Computed values

[r²SCAN with HSE06 band edges] MgZn2S3 (Imm2), Zn on S's site, site 4d at 0 0.17 0.26 (remark: further charges may be stable): emission linewidth at 300 K for electron capture by the +2 charge state = 0.47 eV
[r²SCAN with HSE06 band edges] LuO4Ta (I41/a), zirconium-for-lutetium substitution: emission FWHM at 300 K for hole capture in charge state 0 = 0.66 eV